{"formula": "3C polytype of SiC (F-43m) in which tellurium substitutes for 0.926% of the carbon atoms (4.5×10²⁰ dopants per cm³)", "case": "periodic neutral impurities, r2SCAN lattice of the undoped host, spin-orbit coupling neglected", "xc": "r2SCAN", "remark": "the same calculation in HSE06 missed its lab check", "calculated energy gap change of the dopant-free host with an equal number of excess electrons in a homogeneous neutralizing background [eV]": -0.008, "m*e,opt of the undoped host at matched carrier density with jellium compensation [m_0]": 0.349, "bare plasma energy of the jellium-doped host at the same electron density [eV]": 1.88}
{"formula": "germanium-doped GaAs (F-43m) with a dopant concentration of 8.1×10²⁰ atoms/cm³ (3.7% of the arsenic replaced)", "case": "periodic neutral impurities, r2SCAN lattice of the undoped host, spin-orbit coupling neglected", "xc": "HSE06 on r2SCAN geometries", "remark": "this method missed its lab check", "calculated Δ(EC − EV) of the pristine host with the same density p of jellium-compensated holes [eV]": -0.024, "optical band gap widening (undoped host, same hole concentration, jellium background) [eV]": 0.465, "optical mass m_opt with the acceptors replaced by host atoms and jellium at the same hole count [m_0]": 0.404, "unscreened plasmon energy of the undoped host at matched hole density in a homogeneous neutralizing background [eV]": 1.67}
{"formula": "SnO2 (tetragonal, P42/mnm) with 4.17% As occupancy of the Sn site (1.1×10²¹ cm⁻³)", "case": "periodic neutral impurities, r2SCAN lattice of the undoped host, spin-orbit coupling neglected", "xc": "HSE06 on r2SCAN geometries", "remark": "this method missed its lab check", "calculated energy gap change of the dopant-free host with an equal number of excess electrons in a homogeneous neutralizing background [eV]": -0.113, "blue shift of the absorption edge of the undoped host at the same electron concentration in jellium [eV]": 1.437, "m*e,opt of the undoped host at matched carrier density with jellium compensation [m_0]": 0.377, "bare plasma energy of the jellium-doped host at the same electron density [eV]": 2.05}
{"formula": "hexagonal 2H-MoS2 (P63/mmc) with S sites 2.08% occupied by As (7.7×10²⁰ dopants/cm³)", "case": "layered crystal in bulk form, neutral dopant superlattice, r2SCAN+rVV10 cell parameters of the undoped host, SOC excluded", "xc": "r2SCAN on r2SCAN+rVV10 geometries", "remark": "the same calculation in HSE06 missed its lab check", "calculated Δ(EC − EV) of the pristine host with the same density p of jellium-compensated holes [eV]": 0.009, "optical mass m_opt with the acceptors replaced by host atoms and jellium at the same hole count [m_0]": 0.861, "unscreened plasmon energy of the undoped host at matched hole density in a homogeneous neutralizing background [eV]": 1.11}
{"formula": "SnO2 (tetragonal, P42/mnm) with 4.17% Sb occupancy of the Sn site (1.1×10²¹ cm⁻³)", "case": "periodic neutral impurities, r2SCAN lattice of the undoped host, spin-orbit coupling neglected", "xc": "TASK on r2SCAN geometries", "remark": "the same calculation in HSE06 missed its lab check", "calculated energy gap change of the dopant-free host with an equal number of excess electrons in a homogeneous neutralizing background [eV]": -0.021, "blue shift of the absorption edge of the undoped host at the same electron concentration in jellium [eV]": 1.390, "m*e,opt of the undoped host at matched carrier density with jellium compensation [m_0]": 0.412, "bare plasma energy of the jellium-doped host at the same electron density [eV]": 1.96}
{"formula": "InAs (F-43m) with Te on 1.56% of the As sites (2.8×10²⁰ cm⁻³)", "case": "periodic array of neutral dopants, at the undoped r2SCAN+rVV10 lattice, no spin-orbit coupling", "xc": "LAK on r2SCAN geometries", "remark": "the same calculation in HSE06 missed its lab check", "calculated energy gap change of the dopant-free host with an equal number of excess electrons in a homogeneous neutralizing background [eV]": -0.004}
{"formula": "SiGe (F-43m) with Bi on 3.7% of the Si sites (8.7×10²⁰ cm⁻³)", "case": "ordered alloy, periodic array of neutral dopants, at the undoped r2SCAN lattice, no spin-orbit coupling", "xc": "TASK on r2SCAN geometries", "remark": "the same calculation in HSE06 missed its lab check", "calculated energy gap change of the dopant-free host with an equal number of excess electrons in a homogeneous neutralizing background [eV]": -0.029, "m*e,opt of the undoped host at matched carrier density with jellium compensation [m_0]": 0.359, "bare plasma energy of the jellium-doped host at the same electron density [eV]": 1.82}
{"formula": "hexagonal 2H-MoS2 (P63/mmc) with Mo sites 4.17% occupied by V (7.7×10²⁰ dopants/cm³)", "case": "layered crystal in bulk form, neutral dopant superlattice, r2SCAN+rVV10 cell parameters of the undoped host, SOC excluded", "xc": "LAK on r2SCAN+rVV10 geometries", "remark": "the same calculation in HSE06 missed its lab check", "calculated Δ(EC − EV) of the pristine host with the same density p of jellium-compensated holes [eV]": 0.005, "optical mass m_opt with the acceptors replaced by host atoms and jellium at the same hole count [m_0]": 0.855, "unscreened plasmon energy of the undoped host at matched hole density in a homogeneous neutralizing background [eV]": 1.11}
{"formula": "Br-doped β-Ga2O3 (C2/m, 5.56% of O sites substituted, 3.2×10²¹ cm⁻³)", "case": "periodic array of neutral dopants, site beside 3 Ga (1 of them tetrahedral), at the undoped r2SCAN lattice, no spin-orbit coupling", "xc": "r2SCAN", "remark": "the same calculation in HSE06 missed its lab check; forms that distort the whole host were lower", "calculated energy gap change of the dopant-free host with an equal number of excess electrons in a homogeneous neutralizing background [eV]": -0.043, "blue shift of the absorption edge of the undoped host at the same electron concentration in jellium [eV]": 1.880, "m*e,opt of the undoped host at matched carrier density with jellium compensation [m_0]": 0.591, "bare plasma energy of the jellium-doped host at the same electron density [eV]": 2.72}
{"formula": "As-doped Si (Fd-3m, 3.12 at.% substitutional As, 1.5×10²¹ cm⁻³)", "case": "periodic neutral impurities, r2SCAN lattice of the undoped host, spin-orbit coupling neglected", "xc": "LAK on r2SCAN geometries", "remark": "the same calculation in HSE06 missed its lab check", "calculated energy gap change of the dopant-free host with an equal number of excess electrons in a homogeneous neutralizing background [eV]": -0.009, "m*e,opt of the undoped host at matched carrier density with jellium compensation [m_0]": 0.388, "bare plasma energy of the jellium-doped host at the same electron density [eV]": 2.35}
{"formula": "ZnO:Hf (P63mc, [Hf] = 1.2×10²¹ cm⁻³, 2.78% of Zn sites)", "case": "periodic neutral impurities, r2SCAN lattice of the undoped host, spin-orbit coupling neglected", "xc": "r2SCAN", "remark": "the same calculation in HSE06 missed its lab check", "calculated energy gap change of the dopant-free host with an equal number of excess electrons in a homogeneous neutralizing background [eV]": -0.050, "blue shift of the absorption edge of the undoped host at the same electron concentration in jellium [eV]": 1.854, "m*e,opt of the undoped host at matched carrier density with jellium compensation [m_0]": 0.565, "bare plasma energy of the jellium-doped host at the same electron density [eV]": 2.40}
{"formula": "3C-SiC (F-43m) with Sb on 1.56% of the Si sites (7.6×10²⁰ cm⁻³)", "case": "periodic array of neutral dopants, at the undoped r2SCAN lattice, no spin-orbit coupling", "xc": "HSE06 on r2SCAN geometries", "remark": "this method missed its lab check", "calculated energy gap change of the dopant-free host with an equal number of excess electrons in a homogeneous neutralizing background [eV]": -0.034, "m*e,opt of the undoped host at matched carrier density with jellium compensation [m_0]": 0.332, "bare plasma energy of the jellium-doped host at the same electron density [eV]": 1.77}